When ordered SnS0.75Se0.25 (space group Imm2) (-1% uniaxial strain parallel to [100]) is calculated with LDA, the energy relative to the unstrained structure is 0.557 meV per atom and the uniaxial stress (+ tensile, − compressive) is -0.770 GPa.

We ran PET-OMat-S+D3(BJ) (machine-learned potential) on ordered LiTa0.5Nb0.5O3 (space group R3) (-2.4% uniaxial strain parallel to [11-20]) and found that its energy relative to the unstrained structure is 3.610 meV per atom and its uniaxial stress (+ tensile, − compressive) is -4.488 GPa.

When the cesium copper niobium selenide Cs2CuNbSe4 (space group Fddd) (+1.5% uniaxial strain parallel to [001]) is calculated with PET-OMat-S (machine-learned potential), the energy relative to the unstrained structure is 0.400 meV per atom and the uniaxial stress (+ tensile, − compressive) is 0.232 GPa.

When ordered PbZr0.5Ti0.5O3 (space group P4mm) (-3% (001) biaxial strain, out-of-plane dimension fixed) is calculated with PBE, the energy relative to the unstrained structure is 24.61 meV per atom and the mean biaxial stress (tension positive) is -9.839 GPa.

When ordered GaAs0.5Sb0.5 (space group Pmm2) (ε_biax = -2.4% in the (100) plane) is calculated with MACE-MPA-0 (machine-learned potential), the energy relative to the unstrained structure is 10.49 meV per atom and the mean biaxial stress (tension positive) is -2.676 GPa.

We ran MACE-MPA-0+D3(BJ) (machine-learned potential) on w-AlN ([11-20] axis strained by +1.5%, remaining dimensions unchanged) and found that its energy relative to the unstrained structure is 2.648 meV per atom and its uniaxial stress (+ tensile, − compressive) is 5.358 GPa.

When m-ZrO2 (ε_biax = +3% in the (001) plane) is calculated with PET-MAD-S 1.6 (machine-learned potential), the energy relative to the unstrained structure is 24.39 meV per atom and the mean biaxial stress (tension positive) is 10.68 GPa.

We ran PET-OMat-S+D3(BJ) (machine-learned potential) on ordered CdSe0.6Te0.4 (space group Imm2) (strained +3.38% in shear between [100] and [001]) and found that its energy relative to the unstrained structure is 2.248 meV per atom and its τ is 0.682 GPa.

We ran PBE on a two-dimensional (2D) nanosheet of hafnium zirconium tin sulfide HfZrSnS6 (under an in-plane biaxial strain of +2.4%) and found that its energy relative to the unstrained structure is 10.86 meV per atom and its avg. in-plane σ2D (tension > 0) is 1.807 N/m.

We ran PBEsol on a two-dimensional (2D) nanosheet of hafnium tin selenide HfSnSe4 (under an in-plane biaxial strain of +1%) and found that its energy relative to the unstrained structure is 1.819 meV per atom and its avg. in-plane σ2D (tension > 0) is 0.757 N/m.

When ordered Zr0.25Ti0.75O2 (space group P-4m2) (+2.4% (001) biaxial strain, out-of-plane dimension fixed) is calculated with GFN1-xTB (tight binding), the energy relative to the unstrained structure is 12.17 meV per atom and the mean biaxial stress (tension positive) is 6.913 GPa.

We ran PET-MAD-S 1.6 (machine-learned potential) on the aluminum tantalum oxide AlTaO4 (space group C2/m) (+4.5% uniaxial strain parallel to [010]) and found that its energy relative to the unstrained structure is 20.67 meV per atom and its uniaxial stress (+ tensile, − compressive) is 12.27 GPa.

When the tin tungsten oxide SnWO5 (space group Pmn21) (-3% uniaxial strain parallel to [100]) is calculated with PET-OMat-S (machine-learned potential) (remark: doubtful), the energy relative to the unstrained structure is 11.03 meV per atom and the uniaxial stress (+ tensile, − compressive) is -8.030 GPa.

When Ge2Y2Te5 (space group P-3m1) (+1.5% (0001) biaxial strain, out-of-plane dimension fixed) is calculated with LDA, the energy relative to the unstrained structure is 4.151 meV per atom and the mean biaxial stress (tension positive) is 1.446 GPa.

When FeNiO2 (space group C2/m) (-2.25% uniaxial strain along [010]) is calculated with CHGNet 0.3.0 (machine-learned potential) (remark: doubtful: it relaxed to a cell whose proportions differ from the given one's by over 8%), the energy relative to the unstrained structure is 1.705 meV per atom and the uniaxial stress (+ tensile, − compressive) is -2.436 GPa.

We ran rigid-ion Morse (force field) on perovskite MgGeO3 (ε_biax = +0.5% in the (001) plane) and found that its energy relative to the unstrained structure is 0.646 meV per atom and its mean biaxial stress (tension positive) is 2.182 GPa.

When the manganese cobalt gallium nitride Mn2CoGaN (space group P4/mmm) (strained +2.25% in shear between [100] and [001]) is calculated with PET-OMat-S (machine-learned potential), the energy relative to the unstrained structure is 1.242 meV per atom and the τ is 1.623 GPa.

We ran optB88-vdW on intermetallic AuCuSn2 (space group P-3m1) (+1.5% uniaxial strain parallel to [0001]) (remark: doubtful) and found that its energy relative to the unstrained structure is 1.412 meV per atom.

When ordered HfGe0.5Si0.5O4 (space group I-4) (ε_biax = -1.2% in the (110) plane) is calculated with MACE-MPA-0 (machine-learned potential), the energy relative to the unstrained structure is 3.467 meV per atom and the mean biaxial stress (tension positive) is -4.559 GPa.

When In3P2As (space group P3m1) (ε_biax = -1% in the (0001) plane) is calculated with PBE+D3, the energy relative to the unstrained structure is 2.180 meV per atom and the mean biaxial stress (tension positive) is -1.314 GPa.

When the zirconium sulfide ZrS2 (space group Pca21) (+1.5% uniaxial strain parallel to [100]) is calculated with PET-OMAD-S (machine-learned potential), the energy relative to the unstrained structure is 1.772 meV per atom and the uniaxial stress (+ tensile, − compressive) is 1.965 GPa.

When ordered HgS0.5Te0.25Se0.25 (space group P-4m2) (+3.6% (110) biaxial strain, out-of-plane dimension fixed) is calculated with CHGNet 0.3.0 (machine-learned potential), the energy relative to the unstrained structure is 18.71 meV per atom and the mean biaxial stress (tension positive) is 2.630 GPa.

When the scandium indium gallium oxide ScIn2GaO6 (space group R3) (+2.4% (0001) biaxial strain, out-of-plane dimension fixed) is calculated with PBE, the energy relative to the unstrained structure is 16.16 meV per atom and the mean biaxial stress (tension positive) is 9.064 GPa.

When HfCoNiSi2 (space group I-4m2) (+0.5% uniaxial strain along [110]) is calculated with PET-OMat-S (machine-learned potential), the energy relative to the unstrained structure is 0.256 meV per atom and the uniaxial stress (+ tensile, − compressive) is 1.141 GPa.

We ran PBEsol on AsTe (space group Fm-3m) (ε_biax = +1% in the (111) plane) and found that its energy relative to the unstrained structure is 0.532 meV per atom and its mean biaxial stress (tension positive) is 0.543 GPa.

We ran PBEsol on a two-dimensional (2D) nanosheet of tin tungsten chromium sulfide Sn2WCrS8 (under an in-plane biaxial strain of +1.5%) and found that its energy relative to the unstrained structure is 2.563 meV per atom and its avg. in-plane σ2D (tension > 0) is 1.262 N/m.

We ran PBE on GaAlAsSb (space group P3m1) (+3.6% uniaxial strain along [1-100], other dimensions held) and found that its energy relative to the unstrained structure is 9.539 meV per atom and its uniaxial stress (+ tensile, − compressive) is 3.155 GPa.

We ran PET-OMAD-S (machine-learned potential) on Pb4C3Ge (space group P-4m2) (+1.5% biaxial strain in the (001) plane) and found that its energy relative to the unstrained structure is 2.773 meV per atom and its mean biaxial stress (tension positive) is 1.383 GPa.

When CrSb2 (space group Pnn2) (-1.2% uniaxial strain along [010]) is calculated with CHGNet 0.3.0 (machine-learned potential), the energy relative to the unstrained structure is 0.187 meV per atom and the uniaxial stress (+ tensile, − compressive) is -0.302 GPa.

When zinc blende AlP (space group F-43m) (-1.6% uniaxial strain parallel to [110]) is calculated with PBEsol+D3, the energy relative to the unstrained structure is 2.029 meV per atom and the uniaxial stress (+ tensile, − compressive) is -1.999 GPa.

When intermetallic TaVRu2 (space group P4/mmm) (ε_biax = -1.5% in the (001) plane) is calculated with r2SCAN (remark: doubtful), the energy relative to the unstrained structure is 7.162 meV per atom.

We ran PW91 on ordered Sc0.5In0.5N (space group P4/mmm) (-1% uniaxial strain parallel to [110]) and found that its energy relative to the unstrained structure is 0.980 meV per atom and its uniaxial stress (+ tensile, − compressive) is -2.477 GPa.